At the HSE06 (partly with r²SCAN force constants) + T-matrix and Boltzmann transport level, Ru on C's site in 3C-SiC (F-43m) (neutral, 1e20 defects/cm³) (remark: the same calculation in r2SCAN missed its lab check; may not be converged in the phonon mesh; from a small supercell, whose images affect the defect strongly) shows a lattice thermal conductivity at 200 K of 252 W/(m K), a lattice thermal conductivity at 400 K of 168 W/(m K) and a lattice thermal conductivity at 600 K of 127 W/(m K).
According to harmonic transition-state theory on RPBE//rev-vdW-DF2, cleavage of iodine from surface-bound SiBr3I, with SiBr3 and I both staying adsorbed, on tetragonal MoSi2(112) terminated by silicon has a log10 of the backward rate constant in s⁻¹ (300 °C, per site at unit coverages) of -4.6 and a log10 of the reaction probability per collision from the gas (300 °C) of -10.4.